Computed values

NbO5P (space group Pnma) / r2SCAN shifted to the HSE06 gap / onset of direct absorption at 1 per μm 4.96 eV / computed onset above band gap 0.11 eV / onset of direct absorption at 10 per μm 5.29 eV / direct absorption at 589 nm 0.00 per μm / efficiency of an ideal solar cell 0.5 μm thick by direct absorption 0.0 %
AgGaTeSe (space group Cc) / HSE / computed band gap 1.3 eV
BiAuCa2 (space group P4/mmm) / r2SCAN+rVV10 / volume 27 Å³/atom
FrKTe (space group Pnma) / r2SCAN+rVV10 / mean Bader basin volume (Fr) 48.7 Å³ / mean Bader basin volume (K) 23.8 Å³ / mean Bader basin volume (Te) 64.6 Å³
In5Mg6Sb (space group P2/m) / r²SCAN / states at Fermi level with spin-orbit coupling 0.38 per eV per atom
Au2MoTi2 (space group Cmmm) / r²SCAN / quadrupole coupling size (Mo) 4.56 MHz / highest NQR line (Mo) 1.34 MHz
CuCa6Sb2 (space group P-62m) / r2SCAN+rVV10 / states at the Fermi level per eV per atom of its element (Ca 3d) 0.10 / states at the Fermi level per eV per atom of its element (Cu 3d) 0.010 / states at the Fermi level per eV per atom of its element (Sb 5s) 0.003 / states at the Fermi level per eV per atom of its element (Sb 5p) 0.036
Sc3ZnN (space group Pm-3m) / r²SCAN / mean Bader charge (Sc) 1.49 e / mean Bader charge (Zn) -2.40 e / mean Bader charge (N) -2.06 e